Calculated properties

## rhombohedral MgSi2C2 [R-3m, #166]
r2SCAN meta-GGA results
V/N: 11.3 Å^3/atom

## Li2MgGeTe4 [I-4]
r2SCAN meta-GGA results
V/N: 31.5 Å^3/atom

## tetragonal Ag2BeGeTe4 [I-4, #82], temperature: 900, bands: hse06, carriers: holes, doping: 19
strained cells' levels (r²SCAN, without spin-orbit coupling) results
hole deformation potential Ξh: 2.4 eV

## Y4Co3Ga16 [P4/mmm]
r2SCAN meta-GGA results
V/N: 17.1 Å^3/atom

## GeSi3 [R3m]
r²SCAN+rVV10 results
modulus of rigidity (G): 66 GPa
E-modulus: 160 GPa

## tetragonal Cs3TlCu4Ge4Se12 [P4cc, #103]
HSE06 hybrid DFT results
calculated energy gap: 2.26 eV

## tetragonal Zr2PdPtSn2 [P-4m2, #115]
r2SCAN meta-GGA results
V/N: 21.5 Å^3/atom

## Na2Ba3Zr(PO4)4 [P-3]
r2SCAN meta-GGA results
ΔHf: -2.95 eV/atom

## HgCdTe2 [P3m1]
r2SCAN meta-GGA results
lattice thermal conductivity along the most conductive direction at 300 K (BTE, r2SCAN): 1.14 W m⁻¹ K⁻¹

## orthorhombic MgVSiO4 [Imma, #74]
r²SCAN+U results
bulk elastic modulus: 197 GPa

## monoclinic BiSbSe4 [Cm, #8]
r²SCAN+rVV10 results
ΔHf: -0.29 eV/atom

## CdBe4Te5 [P-4m2], temperature: 300
r²SCAN+rVV10 results
isotope-pure κph at T = 300 K, averaged over directions (BTE, r2SCAN): 14.81 W m⁻¹ K⁻¹
four-phonon scattering fraction for heat-carrying modes at 300 K from the Boltzmann transport equation with r2SCAN: 12.1 %
phonon MFP at 50% of cumulative κL at 300 K from the Boltzmann transport equation with r2SCAN: 61.0 nm

## tetragonal LiZnGeTaN4 [I-4, #82]
r2SCAN meta-GGA results
calculated Eg (direct): 3.02 eV

## K3As7 [Cmc21]
r2SCAN meta-GGA results
calculated energy gap: 1.52 eV

## tetragonal TiV9W2Si4 [P-4m2, #115]
r²SCAN with the coupling to phonons results
Sommerfeld constant γ from r2SCAN: 76.87 mJ/(mol K²)

## monoclinic ordered PtSnSe0.5S0.5 [P21, #4]
HSE06 hybrid DFT results
calculated Eg (direct): 1.04 eV

## rhombohedral HgGa2Te2 [R-3m, #166]
r²SCAN+D4 results
volumetric mass density: 6.21 g/cm^3
formation energy with respect to competing phases: 90 meV/atom

## rhombohedral Na2BaW2O8 [R-3, #148]
r2SCAN meta-GGA results
modulus of rigidity (G): 17 GPa
E-modulus: 44 GPa

## triclinic BaLa2Hf(BO3)4 [P-1, #2]
r2SCAN meta-GGA results
bulk elastic modulus: 95 GPa

## hexagonal ReB3 [P63/mmc, #194]
r2SCAN meta-GGA results
ΔHf: -0.01 eV/atom

## monoclinic Ba6Sn2OS [P21/c, #14]
r2SCAN meta-GGA results
total magnetic moment per atom: 0.00 μB per atom

## KCo2As2 [I4/mmm]
r2SCAN meta-GGA results
bulk elastic modulus: 54 GPa

## LuMoC2 [P63/mmc]
r2SCAN meta-GGA results
ΔHf: -0.35 eV/atom

## tetragonal Bi2O3 [P-421c, #114], (100) face
r2SCAN meta-GGA results
E_surf: 0.39 J/m²